Computed values

- RuPd15Be16 (space group Fm-3m): r2SCAN magnetic moment per atom 0.00 Bohr magnetons per atom
- La2TbTiO6 (space group Ibca, #73): r2SCAN+U volume per atom 15.6 Å³/atom
- ScAlTiO5 (space group C2/c, #15): r2SCAN magnetic moment per atom 0.00 Bohr magnetons per atom
- BaGe2NbN5 (space group P212121, #19): r2SCAN+rVV10 volume per atom 15.3 Å³/atom
- InSnBSe5 (space group P-1, #2): r2SCAN+rVV10 volume per atom 25.2 Å³/atom
- Fe3NbO6 (space group Cc), (11-1) surface: r2SCAN (remark: may be polar) surface energy σ 1.08 J m-2
- Ba7Ir6O19 (space group C2/m, #12): r2SCAN bulk modulus 113 GPa
- chalcopyrite cadmium silicon arsenide (space group I-42d, #122): HSE06 magnetic moment per atom 0.00 Bohr magnetons per atom
- MgMn22B6 (space group Fm-3m, #225): r2SCAN D_calc 6.67 g/cm3, cohesive energy E_c 3.93 eV/atom, density of states at the Fermi level 0.53 per eV per atom
- MoMn(1 1 2) surface (space group Cmme, #67): r2SCAN surface energy σ 2.16 J m-2
- Sr3Cu2Se4 (space group C2/m, #12), spin-unpolarized: r2SCAN D_calc 5.15 g/cm3, cohesive energy E_c 4.17 eV/atom
- NaGaCr4S8 (space group F-43m, #216): r2SCAN D_calc 3.50 g/cm3, energy above the convex hull of competing phases 25 meV atom⁻¹, cohesive energy E_c 4.01 eV/atom
- Sc3InSe6 (space group C2/m, #12): r2SCAN+rVV10 D_calc 4.63 g/cm3, energy above the convex hull of competing phases 29 meV atom⁻¹, cohesive energy E_c 4.77 eV/atom
- Mg4CoFe10O20 (space group I41/a): r2SCAN+U maximum on-site magnetic moment 4.03 Bohr magnetons, magnetization 1.44 T, FM stabilisation energy against the most favourable competing order -25 meV per magnetic atom
- Sc4BN5 (space group P21/c, #14): r2SCAN magnetic moment per atom 0.00 Bohr magnetons per atom
- MnCo2Ga4 (space group P4/mmm): r2SCAN volume per atom 13.3 Å³/atom